Calculated properties

Compound & Symmetry & Case & Method & Remark & Result \\
\hline
amorphous Ga-Zn oxide (Ga:Zn = 5:1) & - & O atom (bonded to 2 Ga and 1 Zn at 1.82 to 1.99 Å) (the higher in coupling of 2 such), defect-free, quenched sample 3 & r2SCAN & such values missed their lab check; a learned potential made the glass & ¹⁷O QCC (C_Q) 6.29 MHz; η (EFG) 0.26 \\
zinc-blende InP & F-43m & interstitial Au, charge +1, no free-carrier scattering, 1e20 defects/cm³ & PBEsol (partly with r2SCAN force constants) + T-matrix and Boltzmann transport & the same calculation in r2SCAN missed its lab check on dopants that give free carriers; the defect's scattering is probably a little low; rough, as an atom is too loosely held to be harmonic & loss of lattice thermal conductivity (LTC) at room temperature 75 %; excess thermal resistivity at room temperature 58 m K/kW \\
the aqueous cleavage of the In-O bond of In(OH)F(H2O)-OIn(OH)2(H2O) (a cluster model of In2O3) by H3PO4 & - & 3 further explicit waters, etchant at 1 mol/L, a path on which the metal first binds the new group & LC-ωPBE-D3(BJ)/SMD//B3LYP-D4 & this method missed its lab check; the metal has fewer neighbors than in many solids, so may react far more easily than its film; the metal may hold too few waters; ωB97M-V's barriers on metals are below measured ones; forms with a further bridge, which can be much lower, were left out & log10 k (Eyring, per bond, k in s⁻¹, 25 °C, 1 M etchant) 4.5 \\
SiH3SiH2* dissociation into SiH3* and SiH2* on the Si/Ti-terminated Ti5Si3(0001) surface & - & - & harmonic transition-state theory on RPBE//rev-vdW-DF2 & the program warned about an electronic state; an earlier saddle may be higher & log₁₀ of the forward rate constant k_f (s⁻¹) at 200 °C 6.3; log₁₀ of the forward rate constant k_f (s⁻¹) at 300 °C 7.5; log₁₀ of the forward rate constant k_f (s⁻¹) at 400 °C 8.3; lg(k_rev/s⁻¹) at 300 °C, site-normalised, unit coverages 1.1 \\
amorphous phase of In-Ga-Zn-O with 1:1:4 cation stoichiometry & - & O atom (neighbours Zn at 1.84 Å (which has 3 O), Zn at 1.96 Å (5 O), In at 2.13 Å (5 O)), sample 5, generated by quenching, no defect introduced & r2SCAN ΔSCF & not checked against measurements; a learned potential made the glass & ΔE_B(O 1s) with respect to the pristine-film O average -0.22 eV \\
bare RuO2(110) & - & etch step *OH + *OH → *O + H2O(g) (H2O forming from OH and a neighbouring OH; once the site has reacted with 2 HF), 1.18 nm² cell & r2SCAN+rVV10 & not checked against measurements; r2SCAN+rVV10's magnetism here may be an artefact; the initial surface may have a lower form & barrier height 2.24 eV \\
the reaction MoO2I2(g) + 7/3 BH3(g) → Mo(s) + 1/3 BI3(g) + 2 BH2OH(g) + HI(g) & - & - & CCSD(T) with measured sublimation enthalpies & - & heat of reaction at 298 K (ΔH) -3.79 eV \\
YAG (YAG) & Ia-3d & Cl at an interstitial site & r2SCAN with HSE06 band edges & a lower state may be missing; the guest may have taken a host atom's site & zero-phonon transition energy for hole capture by the q = -1 defect 3.35 eV; E_rel (h⁺ capture at q = -1) 1.89 eV; full width at half maximum of the emission band at room temperature for hole capture at charge -1 0.81 eV \\
diamond (carbon) & - & Be on a lattice site adjacent to O on a lattice site, net charge -1, electron spin 1/2, roughly Cs local symmetry & r2SCAN on HSE06 geometries & - & integrated spin density summed over all Be sites 0.00 electrons; integrated spin density summed over all C sites 0.91 electrons; integrated spin density summed over all O sites 0.09 electrons \\
the first transition state in the aqueous cleavage of the Si-P bond of SiH2(OH)-PH2 (a cluster model of phosphorus-doped silicon) by water (helped by NH3) & - & 3 further explicit waters, etchant at 1 mol/L, associative path; at this point: Si-O forms and H transfer & ωB97M-V/SMD//B3LYP-D4 & - & Wiberg bond order between the central Si and the leaving P 0.90; IAO partial charge of the central Si 1.01 e; leaving-phosphorus IAO charge -0.20 e; Wiberg bond index of the forming Si–O bond 0.36 \\
amorphous Ga-Zn mixed oxide with a molar Ga-to-Zn ratio of 2:1 & - & H atom (neighbours Ga at 1.56 Å (which has 3 O); nearest O at 2.66 and 2.70 Å) at an O vacancy holding one H (charge +1; as H on metal; the missing O was bonded to 3 Ga; nearest metals Ga at 1.6 Å, Ga at 2.7 Å, Ga at 3.2 Å, Ga at 3.4 Å and Zn at 3.4 Å) & LAK on r2SCAN geometries & such values missed their lab check, which had only other elements; a learned potential made the glass & quadrupolar coupling C_Q(²H) 0.075 MHz; η (EFG) 0.09 \\
amorphous phase of In-Ga-Zn-O with 5:1:6 cation stoichiometry & - & O atom (bonded to 2 In and 2 Zn; 3.49 Å from the defect) at interstitial H (charge +1; as a hydroxyl; nearest metals In at 2.6 Å, In at 2.6 Å, Zn at 2.7 Å, Zn at 2.7 Å and In at 3.0 Å) & r2SCAN & not checked against measurements; a learned potential made the glass; without the cell's charged background, about 0.2 eV higher per unit of positive charge; with the core hole its sign may differ & initial-state O 1s binding energy relative to the average for oxygen in the defect-free film -0.18 eV; initial-state oxygen 1s core-electron binding energy minus that of the same atom without the defect -0.22 eV \\